compound; symmetry; system; functional; remark; result
Fe + Mo system (two neutral atoms in free space); -; lowest electronic state found, positive if the Mo end is positive; scalar-relativistic r²SCAN; -; "dipole moment (0.6 Å apart) 3.57 D; dipole moment (0.7 Å apart) 1.03 D; dipole moment (0.8 Å apart) 1.32 D; dipole moment (0.9 Å apart) 1.37 D; dipole moment (1 Å apart) 1.06 D; dipole moment (1.1 Å apart) 1.20 D"
an O vacancy in amorphous In-Ga-Zn oxide (In:Ga:Zn = 1:1:4); -; mean over samples, Fermi level at the conduction band minimum, against ½O2; HISS; "a learned potential made the glass; not checked against measurements"; lowest formation energy plus long-range migration barrier (charge +2) 4.83 eV
phosphorus at the Σ5 (210)[001] symmetric tilt grain boundary in bcc molybdenum; -; one solute atom per 0.89 nm²; PBEsol; the same calculation in r2SCAN missed its lab check; segregation energy from a substitutional site in bulk Mo (negative if bound) (most stable site) -2.29 eV
gas-phase ligand exchange between SiH2I2 and SiH2Cl2 to form SiHClI2 and SiH3Cl; -; -; CCSD(T)//ωB97X-D3(BJ); "not checked against measurements; its basis overbinds saddles with such heavy atoms, so the barrier is probably too low"; activation enthalpy at 298 K (from separated reactants, singlet path) 177.7 kJ/mol
Si2N• dangling-bond center near the nitrided SiO2/Si(001) interface; -; 2.0 Å into the amorphous SiO2 from interface 2; TASK; "one site in one model; shallow levels aren't counted"; stable charge across the gap of Si -1 e
InGaZnO4 in the amorphous phase; -; "Ga atom (neighbours O at 1.91, 1.93, 1.96 and 2.17 Å; H at 1.67 Å; nearest metal Ga at 3.10 Å; 1.67 Å from the defect) at an O vacancy holding one H (charge +1; as H on metal; the missing O was bonded to 1 In, 1 Ga and 1 Zn; nearest metals Ga at 2.0 Å, In at 2.3 Å, Zn at 2.5 Å, Ga at 2.8 Å and Ga at 3.2 Å)"; HSE06 on r²SCAN geometries; "such values missed their lab check; a learned potential made the glass"; "quadrupole coupling C_Q of ⁷¹Ga -21.7 MHz; field-gradient asymmetry η 0.21"
methyl-terminated amorphous SiO2 with residual OH (2.8 Si-CH3 and 1.4 OH per nm²), a model of SiOCH; -; inhibitor layer of 1,3-diisopropylimidazol-2-ylidene (bound by IiPr + H* → C9H17N2*), 1.45 nm² cell; r²SCAN+rVV10; "this method missed its lab check on layers' densities and losses; one more molecule would fit; one patch of a glass that a learned potential made; the slab may have a lower form"; "reaction energy per added molecule (from 0 to 0.7 per nm²) -1.56 eV; reaction energy per added molecule (from 0.7 to 1.4 per nm²) -1.02 eV"
interstitial H in amorphous Ga-Zn oxide (Ga:Zn = 2:1); -; charge +1, as a hydroxyl whose O is bonded to Ga at 1.88 Å, Ga at 1.93 Å, with the next O 2.07 Å from H; r²SCAN; "a learned potential made the glass; this method's wavenumbers just missed their lab check"; "harmonic O-H stretch wavenumber 3588 cm-1; O-H bond length 0.973 Å; Bader charge of H 0.63 e"
[SbCl3(OH)]− in water; -; seesaw, singlet; B3LYP-D4/C-PCM with no outer waters; -; "shortest bond length from Sb to Cl 2.466 Å; longest bond length from Sb to Cl 2.678 Å; bond length from Sb to hydroxide 2.016 Å"
SiCl3N(CH3)2(ads) on NiSi(111) with Ni/Si termination; -; -; optB88-vdW//rev-vdW-DF2; the same calculation in rev-vdW-DF2 missed its lab check on binding energies; "harmonic free energy of adsorption at 10 Pa (200 °C) 0.65 eV; harmonic free energy of adsorption at 10 Pa (300 °C) 0.94 eV; harmonic free energy of adsorption at 10 Pa (400 °C) 1.23 eV"
V_O with 2 added F near the a-HfO2/a-SiO2 interface; -; 1.2 Å into the amorphous HfO2 from interface 1; HSE06; "one site in one model; includes a wider rearrangement of the stack; not checked against measurements"; "binding energy (positive if bound) relative to 2 free F atoms (charge 0 before and after) 11.89 eV; binding energy (positive if bound) relative to 2 free F atoms (Fermi level at the CBM of amorphous HfO2) 11.89 eV"
a-Si3N4 with 4.3 NH2 sites and 4.3 NH sites per nm² of surface; -; "surface Si atom (bonded to 4 N; 3.6 Å below the adsorbate-free surface's top heavy atom) beside intact adsorbed Ti(NMe2)4, coverage 0.86 per nm²"; HSE06 ΔSCF on r²SCAN+rVV10 geometries; "its lab check passed, but had no case like this; one small patch, and a learned potential made the glass; the surface is metastable, as it has a lower form; partly dissociated, with a bond stretched by over 18%; a bond of the surface opens"; "core-level Si 2p3/2 binding energy (from the vacuum level of the adsorbate-free surface, calibrated to one measured line) 105.39 eV; core-level Si 2p3/2 binding-energy shift (relative to the substrate's own line) 0.12 eV"
N + Cs system (two neutral atoms in free space); -; lowest electronic state found, positive if the Cs end is positive; scalar-relativistic r²SCAN; -; "dipole moment (1.1 Å apart) 2.03 D; dipole moment (1.2 Å apart) 2.89 D; dipole moment (1.3 Å apart) 3.56 D; dipole moment (1.4 Å apart) 4.05 D; dipole moment (1.5 Å apart) 4.47 D; dipole moment (1.6 Å apart) 4.85 D"
titanium disilicide; #63; -; PBEsol on rescaled r²SCAN geometries; not checked against measurements; bulk ballistic conductance per area at 300 K (along [1-10]) 0.252 ×10¹⁵ S/m²
Se + Tl system (two neutral atoms in free space); -; lowest electronic state found, head-on collision, by centre-of-mass energy; scalar-relativistic PBE0; not checked against measurements; "distance of closest approach (at 300 eV) 0.947 Å; distance of closest approach (at 1000 eV) 0.702 Å; distance of closest approach (at 3000 eV) 0.514 Å"
bare (111) face of copper; -; "bis(cyclopentadienyl)cobalt adsorbed on a full inhibitor layer of butanethiol (bound by BuSH → C4H9S* + ½ H2; 6.1 per nm²), 1.48 nm² cell"; optB88-vdW//r²SCAN+rVV10; not checked against measurements; molecular adsorption energy (negative if bound) -0.50 eV
chlorinated α-Al2O3(0001), with 5.1 terminal Cl and 5.1 bridging OH per nm²; -; etch step *AlCl + *OH + HCl(g) → *AlCl-Cl + H2O(g) (HCl turning OH into H2O), 1.37 nm² cell; RPBE//r²SCAN+rVV10; "not checked against measurements; the product is barely a minimum"; reaction energy (from the separated reactants to the adsorbed products, before desorption) 1.76 eV
gaseous IrF2Cl⁻; -; doublet, anion of: chlorodifluoroiridium; B2GP-PLYP-D3(BJ)//ωB97X-D3(BJ); a ground state's spin is unsure; electronic energy of the quartet relative to the doublet 0.04 eV
C; Fd-3m; interstitial Cl, charge +1, no free-carrier scattering, 1e20 defects/cm³; r²SCAN + T-matrix and Boltzmann transport; this method missed its lab check on dopants that give free carriers; "mean phonon-defect scattering rate from the force-constant change alone (4 THz) 1.3 ns⁻¹; mean phonon-defect scattering rate from the force-constant change alone (6 THz) 12 ns⁻¹; mean phonon-defect scattering rate from the force-constant change alone (8 THz) 120 ns⁻¹; mean phonon-defect scattering rate from the force-constant change alone (12 THz) 87 ns⁻¹; mean phonon-defect scattering rate from the force-constant change alone (16 THz) 130 ns⁻¹; mean phonon-defect scattering rate from the force-constant change alone (24 THz) 180 ns⁻¹"
wurtzite Al0.67Sc0.33N containing 16.7 at.% gallium relative to total cations; -; (0001) film at -1% biaxial strain, one quasi-random Al24Sc16Ga8N48 cell; r²SCAN+rVV10; not checked against measurements; longitudinal sound speed along c at open circuit 8.48 km/s
HfO2; P21/c; baddeleyite structure, axes a < b < c, β = 100°, in tension along [100], other stresses relaxed; r²SCAN; -; "shortest Hf-O distance (among the unstrained crystal's neighbours, at the highest stress) 2.06 Å; longest Hf-O distance (among the unstrained crystal's neighbours, at the highest stress) 2.29 Å; shortest O-O distance (among the unstrained crystal's neighbours, at the highest stress) 2.54 Å; longest O-O distance (among the unstrained crystal's neighbours, at the highest stress) 2.65 Å"
Si2H6 on unpassivated RuAl(110); -; coverage 1.00 per nm², reacted: split into 2 × SiH (on Ru) and 4 × H (on Ru), 4 Si-H and 1 Si-Si bonds opened; RPBE; -; shortest bond from adsorbate Si to surface Ru 2.29 Å
shandite Ni3Pb2S2; -; r2SCAN structure; HSE06; -; "ballistic conductance per area (across the (0001) plane) 0.250 ×10¹⁵ S/m²; ballistic conductance per area (across the (10-10) plane) 0.335 ×10¹⁵ S/m²; ballistic conductance per area (across the (11-20) plane) 0.333 ×10¹⁵ S/m²; ballistic conductance per area (across the (10-11) plane) 0.324 ×10¹⁵ S/m²"
bond-breaking step SiH(CH3)3* → Si(CH3)3* + H* on silicon-precovered ruthenium (0001), 11.8 Si nm⁻²; -; 1.02 nm² cell; rev-vdW-DF2; "this method missed its lab check on clean surfaces' barriers; the surface itself rearranges; counts from the reactant's rearranged layer; the clean surface's value is doubtful"; energy of the transition state less that on the clean surface, both relative to the gas 0.05 eV
amorphous indium gallium zinc oxide with an atomic ratio of In:Ga:Zn = 1:1:2; -; "O atom (neighbours Ga at 1.86 Å (which has 4 O), Zn at 1.99 Å (4 O), In at 2.17 Å (4 O), Zn at 2.21 Å (5 O); 3.74 Å from the defect) at an O vacancy (charge 0; the missing O was bonded to 2 In and 2 Zn; nearest metals Zn at 1.7 Å, In at 1.8 Å, In at 2.5 Å, Zn at 2.6 Å and Zn at 3.5 Å)"; LAK ΔSCF on r²SCAN geometries; "not checked against measurements; a learned potential made the glass"; core-level O 1s binding-energy shift (relative to its element's mean in the defect-free film) -0.33 eV
Cu substituting for Al at the Σ3 (112)[1-10] symmetric tilt grain boundary in IrAl with the CsCl structure; -; one solute atom per 0.88 nm²; r²SCAN; not checked against measurements; "Rice-Wang change in the work of separation per solute atom (negative if embrittling) (solute at its most stable site on either fracture surface) 1.02 eV; change in the work of separation per area (solute at its most stable site on either fracture surface) 0.19 J/m²; free-surface segregation energy from a substitutional site in bulk IrAl (negative if bound) (solute at its most stable site on either fracture surface) 0.89 eV"
gas-phase protolysis Si(CH3)3(N(CH3)2) + CH3OH → Si(CH3)2(N(CH3)2)(OCH3) + CH4; -; -; transition-state theory with Eckart tunneling on r²SCAN-D4//ωB97X-D3(BJ); the same calculation in ωB97M-V missed its lab check on rates; "log10 of the rate constant in cm³ molecule⁻¹ s⁻¹ (100 °C, high-pressure limit) -38.1; log10 of the rate constant in cm³ molecule⁻¹ s⁻¹ (200 °C, high-pressure limit) -33.3; log10 of the rate constant in cm³ molecule⁻¹ s⁻¹ (300 °C, high-pressure limit) -30.1; log10 of the rate constant in cm³ molecule⁻¹ s⁻¹ (400 °C, high-pressure limit) -27.8"
the gas-phase dissociation Zn(OtBu)2 → Zn(OtBu) + OtBu; -; -; r²SCAN-D4//ωB97X-D3(BJ); not checked against measurements; bond dissociation energy at 0 K 3.53 eV
gas-phase dissociative ionization e⁻ + GaCpCl2 → GaCpCl⁺ + Cl + 2 e⁻; -; -; B2GP-PLYP-D3(BJ)//ωB97X-D3(BJ); not checked against measurements; thermochemical threshold energy at 0 K 10.63 eV
clean Si-Co-Si trilayer-terminated CoSi2(111); -; "Al atom (in CH3Al; bonded to C, and to 3 Si and 3 Co of the surface) of reacted AlMe3 (split into CH3Al (on Co and Si) and 2 × CH3 (on Si)), coverage 0.91 per nm²"; r²SCAN+rVV10; other products may be lower; "bond length Al-C 1.96 Å; bond length Al-Si (to the surface) 2.55 Å; shortest bond length Al-Co (to the surface) 2.73 Å; longest bond length Al-Co (to the surface) 2.74 Å; height above the adsorbate-free surface's top heavy atom 1.2 Å"
H2O adsorbed on Si(100)-(2×1), with one NH2 and one H on each dimer, and every NH2 on the same side of the row; -; coverage 0.85 per nm², intact; r²SCAN+rVV10; not checked against measurements; adsorption energy (negative if bound) -0.55 eV
a-HfO2-coated a-In3GaZn2O8; -; "In atom (bonded to 6 O at 2.07 to 2.38 Å; 4.7 Å into the amorphous In3GaZn2O8 from the interface) in a stack"; HSE06 ΔSCF; "atoms' shifts narrowly missed their lab check; one small model of the interface"; core-level In 3d binding-energy shift (relative to the mean line inside the amorphous In3GaZn2O8) 0.10 eV